Computed values

Within GGA-PBEsol, ZrMoN2 (zirconium molybdenum nitride) [R-3m, #166] ((0001) plane strained biaxially by -0.75%) is found to have an out-of-plane strain normal to (0001) of 0.861 %.
RbCd4As3 (rubidium cadmium arsenide) [R-3m, #166] ((0001) plane strained biaxially by +1%) was studied in GGA-PBE, where its out-of-plane strain normal to (0001) equals -0.713 %.
Within LDA, Ru3PtRh2 [P3m1] (-3% biaxial strain in the (0001) plane) is found to have an out-of-plane strain normal to (0001) of 2.216 %.
Al4GaPAs4 [R3m, #160] ((0001) plane strained biaxially by +1%) was studied in GGA-PBE, where its out-of-plane strain normal to (0001) equals -0.468 %.
Within LDA, Sc4InN5 (scandium indium nitride) [R-3m, #166] ((0001) plane strained biaxially by -2%) is found to have an out-of-plane strain normal to (0001) of 1.073 %.
Within GGA-PBE, Li2NbBiO6 [R-3] (+1.5% biaxial strain in the (0001) plane) is found to have an out-of-plane strain normal to (0001) of -1.354 %.
GeSi2 [P-3m1] (+2.4% biaxial strain in the (0001) plane) was studied in GGA-PBEsol, where its out-of-plane strain normal to (0001) equals -0.936 %.
dolomite CaMgC2O6 [R-3] (-1.2% biaxial strain in the (0001) plane) was studied in GGA-PBEsol, where its out-of-plane strain normal to (0001) equals 1.369 %.
Within PBE+D3(BJ), Sb2S3 [R-3m, #166] ((0001) plane strained biaxially by +2.4%) is found to have an out-of-plane strain normal to (0001) of -2.523 %.
Within GGA-PBE, GaAlN2 [P3m1] (+1.5% biaxial strain in the (0001) plane) is found to have an out-of-plane strain normal to (0001) of -0.699 %.
WTaSe2Te2 [P3m1, #156] ((0001) plane strained biaxially by -1.5%) was studied in PBE+D3(BJ), where its out-of-plane strain normal to (0001) equals 0.792 %.
Within GGA-PBE, Zr2Hf2CN3 [R-3m, #166] ((0001) plane strained biaxially by +1.5%) is found to have an out-of-plane strain normal to (0001) of -1.056 %.
Within GGA-PBEsol, LiAlPI [P63mc] (+2% biaxial strain in the (0001) plane) is found to have an out-of-plane strain normal to (0001) of -0.756 %.
Within GGA-PBE, TiAl intermetallic [P-6m2, #187] ((0001) plane strained biaxially by +2%) is found to have an out-of-plane strain normal to (0001) of -1.274 %.
Within r²SCAN, RuCo3Si8 (ruthenium cobalt silicide) [R-3m, #166] ((0001) plane strained biaxially by +1.2%) is found to have an out-of-plane strain normal to (0001) of -1.002 %.
Within r²SCAN, Ti2Si3C5 [R3m, #160] ((0001) plane strained biaxially by -2.4%) is found to have an out-of-plane strain normal to (0001) of 1.157 %.
W4SSe7 [P3m1, #156] ((0001) plane strained biaxially by +2.4%) was studied in rev-vdW-DF2, where its out-of-plane strain normal to (0001) equals -1.049 %.
Within GGA-PBEsol, Mn2Ba2Sb2O [P63/mmc, #194] ((0001) plane strained biaxially by +1%) is found to have an out-of-plane strain normal to (0001) of -0.828 %.
MgZn4S5 (magnesium zinc sulfide) [R3m, #160] ((0001) plane strained biaxially by +1.5%) was studied in GGA-PBEsol, where its out-of-plane strain normal to (0001) equals -0.991 %.
La2NP [R-3m, #166] ((0001) plane strained biaxially by +0.5%) was studied in GGA-PBE, where its out-of-plane strain normal to (0001) equals -0.383 %.
Within GGA-PBEsol, ScInAlN3 (scandium indium aluminum nitride) [P3m1, #156] ((0001) plane strained biaxially by -0.5%) is found to have an out-of-plane strain normal to (0001) of 0.225 %.
h-BN [P63/mmc] (+3% biaxial strain in the (0001) plane) was studied in r2SCAN+rVV10, where its out-of-plane strain normal to (0001) equals 0.631 %.
HfZrVN3 (hafnium zirconium vanadium nitride) [P3m1, #156] ((0001) plane strained biaxially by -0.8%) was studied in r²SCAN (remark: doubtful), where its out-of-plane strain normal to (0001) equals 0.747 %.
Within r2SCAN+D3(BJ), Sn4S7Te [P3m1, #156] ((0001) plane strained biaxially by +1.5%) is found to have an out-of-plane strain normal to (0001) of -1.110 %.